Computed values

crystal	case	method	remark	minimum O–Mo bond length [angstrom]	length of the longest oxygen–molybdenum bond [angstrom]	O(surface)-Hf(adsorbate) bond distance [angstrom]
p(2×1)-O/Mo(110) (0.5 ML, threefold hollow)	surface O atom (bonded to 3 Mo, and to Hf of the adsorbate; 0.1 Å above the adsorbate-free surface's top heavy atom; one of 2 alike) beside intact adsorbed HfBr4, adsorbed at an areal density of 0.89/nm²	r2SCAN+rVV10	partly dissociated, with a bond stretched by over 18%	2.04	2.21	2.01